Crystal  Symmetry  System  Theory  Result
CaZrPbO5  P-1  uniaxial strain ∥ [100]: -1.2%  PET-OMAD-S (machine-learned potential)  strain energy per atom 0.836 meV per atom; uniaxial stress (+ tensile, − compressive) -1.593 GPa
Heusler NbRu2Al  -  uniaxial strain ∥ [001]: +1.6%  HSE  strain energy per atom 4.384 meV per atom; uniaxial stress (+ tensile, − compressive) 6.061 GPa
Ba2MgInZn2Ga4  C222  -1.5% biaxial strain in the (001) plane, other dimensions held  r2SCAN+rVV10+SOC  strain energy per atom 4.286 meV per atom; mean in-plane stress σ∥ (positive = tensile) -2.050 GPa
Ga4AlP2As3  R3m  +3% (0001) biaxial strain  GGA-PBEsol  strain energy per atom 19.75 meV per atom; mean in-plane stress σ∥ (positive = tensile) 4.626 GPa
palmierite-type Ba3P2O8  -  [1-100], [11-20] shear strain component = +2.25%  AM05  strain energy per atom 0.826 meV per atom; σ_shear 0.812 GPa
ScAlN2  R-3m  uniaxial strain ∥ [11-20]: -1.6%  PET-OMAD-S (machine-learned potential)  strain energy per atom 3.139 meV per atom; uniaxial stress (+ tensile, − compressive) -6.637 GPa
Pb2Sn2SSe3  Pmm2  [010] axis strained by +1.5%, remaining dimensions unchanged  GGA-PBEsol  strain energy per atom 2.506 meV per atom; uniaxial stress (+ tensile, − compressive) 1.947 GPa
Ba2LaNbO6  C2/m  [100] axis strained by +2%, remaining dimensions unchanged  r²SCAN  strain energy per atom 4.172 meV per atom; uniaxial stress (+ tensile, − compressive) 3.999 GPa
NbAs2  C2/m  +1.5% biaxial strain in the (001) plane  GGA-PBEsol  strain energy per atom 7.269 meV per atom; mean in-plane stress σ∥ (positive = tensile) 4.199 GPa
Sn5Ge4Si  Imm2  [001], [100] shear strain component = +0.75%  GFN1-xTB (tight binding)  strain energy per atom 0.109 meV per atom; σ_shear 0.172 GPa
t-elemental selenium  -  [0001], [1-100] shear strain component = +1.12%  rev-vdW-DF2  strain energy per atom 0.284 meV per atom; σ_shear 0.321 GPa
cubic magnesium dioxide  -  uniaxial strain ∥ [001]: +1.5%  r²SCAN  strain energy per atom 1.479 meV per atom; uniaxial stress (+ tensile, − compressive) 3.316 GPa
bct elemental silicon  I4/mmm  uniaxial strain ∥ [001]: +0.75%  SCC-DFTB (tight binding)  strain energy per atom 0.576 meV per atom; uniaxial stress (+ tensile, − compressive) 1.134 GPa
NaGeSb  P63mc  +2% (0001) biaxial strain  PET-OMat-S (machine-learned potential)  strain energy per atom 4.703 meV per atom; mean in-plane stress σ∥ (positive = tensile) 1.279 GPa
Ca2SSe  P4/mmm  under biaxial strain of +1.5% in the (001) plane, other dimensions fixed  GGA-PBEsol  strain energy per atom 4.623 meV per atom; mean in-plane stress σ∥ (positive = tensile) 2.020 GPa
Si3C  Pmn21  -1.5% (100) biaxial strain  Tersoff (force field)  strain energy per atom 6.860 meV per atom; mean in-plane stress σ∥ (positive = tensile) -5.222 GPa
SrZrSi2O7  C2  +2% biaxial strain in the (001) plane, other dimensions held  r²SCAN  strain energy per atom 10.36 meV per atom; mean in-plane stress σ∥ (positive = tensile) 6.242 GPa
KIrS2  R3m  [0001] axis strained by +3%, remaining dimensions unchanged  PET-OMAD-S+D3(BJ) (machine-learned potential)  strain energy per atom 5.240 meV per atom; uniaxial stress (+ tensile, − compressive) 2.896 GPa
RbK2ScCl6  R-3  [11-20] axis strained by +1.5%, remaining dimensions unchanged  MACE-MPA-0 (machine-learned potential)  strain energy per atom 0.634 meV per atom; uniaxial stress (+ tensile, − compressive) 0.401 GPa
InS (indium(II) sulfide)  R-3m  [11-20], [0001] shear strain component = +1.5%  SevenNet-0+D3(BJ) (machine-learned potential)  strain energy per atom 0.153 meV per atom; σ_shear 0.124 GPa
wurtzite indium monophosphide  P63mc  under biaxial strain of -2.4% in the (11-20) plane, other dimensions fixed  CHGNet 0.3.0 (machine-learned potential)  strain energy per atom 7.996 meV per atom; mean in-plane stress σ∥ (positive = tensile) -2.228 GPa
V7Cr  I4/mmm  -1.5% (001) biaxial strain  PET-MAD-S 1.6 (machine-learned potential)  strain energy per atom 4.348 meV per atom; mean in-plane stress σ∥ (positive = tensile) -3.630 GPa
In2O3 (diindium trioxide)  Pbcn  +4.5% (001) biaxial strain  MACE-MPA-0 (machine-learned potential)  strain energy per atom 39.40 meV per atom; mean in-plane stress σ∥ (positive = tensile) 10.34 GPa
SrO2 (strontium dioxide)  C2/c  -0.75% (001) biaxial strain  PET-OMat-S (machine-learned potential)  strain energy per atom 0.672 meV per atom; mean in-plane stress σ∥ (positive = tensile) -0.916 GPa